compound & symmetry & case & method & remark & result \\
\hline
Al3Ta & I4/mmm & tantalum vacancy, tetragonal D0_22-ordered, space group I4/mmm (No. 139) & RPBE & the same calculation in r2SCAN missed its lab check on diffusion in compounds & E_f,eff (300 °C, stoichiometric composition) 1.16 eV \\
NiAl & Pm-3m & interstitial nickel & DFT (PBEsol) & not checked against measurements & E_f,eff (300 °C, stoichiometric composition) 3.88 eV \\
adsorbed Zr atom on the Si termination of C49 ZrSi2(021) & - & surface atoms repositioned to the most stable arrangement identified in the cell of the ideal termination & DFT (PBEsol) & not checked against measurements; uses lower magnetic states in which it wasn't relaxed & effective formation energy (stoichiometric bulk reference, 300 °C) 1.95 eV \\
the Si vacancy on Ca-terminated CrB-type CaSi(110) & - & ideal cut, lowest-energy termination & DFT (PBEsol) & not checked against measurements; its lowest form is Ca vacancy plus Ca on Si's site; uses lower magnetic states in which it wasn't relaxed; this ideal face wouldn't be stable in equilibrium & effective formation energy (stoichiometric bulk reference, 300 °C) 0.60 eV \\
Lu adatom on Al/Lu-terminated C15 Al2Lu(110) & - & unreconstructed surface, lowest-energy termination & RPBE & not checked against measurements; its lowest form is Lu on Al's site plus Al adatom; this ideal face wouldn't be stable in equilibrium & effective formation energy (stoichiometric bulk reference, 300 °C) 0.39 eV \\
Al vacancy on Al-terminated L12 Al3Sc(110) & - & unreconstructed surface, lowest-energy termination & RPBE & not checked against measurements & effective formation energy (stoichiometric bulk reference, 300 °C) 0.31 eV \\
the Pd adatom on Pd/Si-terminated Fe2P-type Pd2Si(11-21) & - & top atoms shifted to the lowest form found in the cut's own cell & DFT (PBEsol) & not checked against measurements; the crystal distorts easily, so it may depend on the cell & effective formation energy (stoichiometric bulk reference, 300 °C) 0.96 eV \\
Si_ad on Zr-terminated Zr2Si(110) (CuAl2 prototype) & - & unreconstructed surface, lowest-energy termination & DFT (PBEsol) & not checked against measurements; this ideal face wouldn't be stable in equilibrium & effective formation energy (stoichiometric bulk reference, 300 °C) 0.27 eV \\
NbSi2 & P6_222 & interstitial silicon & r2SCAN meta-GGA & not checked against measurements & E_f,eff (300 °C, stoichiometric composition) 3.16 eV \\
Ni5Al3 & Cmmm & aluminum vacancy, in the setting with a < b & r2SCAN meta-GGA & this method missed its lab check on diffusion in compounds & E_f,eff (300 °C, stoichiometric composition) 1.53 eV \\
Al2Y & Fd-3m & interstitial aluminum & r2SCAN meta-GGA & not checked against measurements & E_f,eff (300 °C, stoichiometric composition) 3.86 eV \\
AuAl & P2_1/m & gold–aluminum divacancy, cell_angle_beta 92 & DFT (PBEsol) & the same calculation in r2SCAN missed its lab check on diffusion in compounds & E_f,eff (300 °C, stoichiometric composition) 1.60 eV \\